DFT results

With DFT-PBEsol, we obtain for the (0001) face of Cu4Co (space group R-3m, no. 166) (film thickness 10.3 Å) a surface energy per unit area of 1.61 J m-2.

Calculations on the (110) face of AgPdSr2 (space group Fm-3m, no. 225) (film thickness 7.9 Å) with HISS yield a DOS near E_F (about ±0.2 eV) of 0.339 states/eV per atom.

With DFT-PBEsol, we obtain for Ni3Pt3Co (space group Imm2, no. 44) a DOS near E_F (about ±0.4 eV) of 1.319 states/eV per atom, an electron spin polarization in an energy window around E_F of -47.01 % and a maximum local spin moment of 1.921 Bohr magnetons.

With DFT-PBEsol, we obtain for the (110) face of Zn2Fe (space group Cmcm, no. 63) (film thickness 10.2 Å) (remark: doubtful) an electron spin polarization in an energy window around E_F of -0.55 %.

With HSEsol+SOC, we obtain for potassium dithiomolybdate (space group C2/c, no. 15) a calculated smallest valence-to-conduction band gap at the same k-point of 3.223 eV.

Calculations on AlLuH6 (space group Fm-3m, no. 225) with hybrid DFT (HSE06) yield a volume per atom of 13.3 Å3/atom.

Calculations on BiInO4 (space group Cmmm, no. 65) with DFT-PBEsol yield a volume per atom of 13.5 Å3/atom.

Calculations on a (10-10) film of RhNaRb2Br6 (thickness t ≈ 13 Å (ordered-cell indices)) with MGGAC yield a VBM depth below vacuum of 6.07 eV.

Calculations on the Li_{In} defect in corundum-type indium(III) oxide (space group R-3c, no. 167) (25% Li substitution) with PBEsol+SOC yield a total magnetization of the cell of 1.999 Bohr magnetons, a maximum local spin moment of 0.328 Bohr magnetons and a largest absolute orbital contribution to an atom's magnetic moment of 0.003 Bohr magnetons.

With PET-MAD-S 1.6 (machine-learned potential), we obtain for the Cu_{Ag} defect in AgScSrTe3 (space group P2_1/m, no. 11) (site fraction 1/4) a substitutional energy of 0.13 eV.

Calculations on the (11-20) surface of LaIrAl2 (space group R3m) (10.9 Å film) with vdW-DF (remark: doubtful: it includes the strain energy of another functional's geometry) yield a surface energy per unit area of 1.24 J m-2.

Calculations on the (100) surface of K2NaNbSe4 (space group I-42m) (15.9 Å film) with hybrid DFT (HSE06) (remark: doubtful: the cells may differ in a second way, such as a distortion that only some of them made, so their differences needn't come from the stated change) yield a calculated smallest valence-to-conduction band gap at the same k-point of 2.483 eV.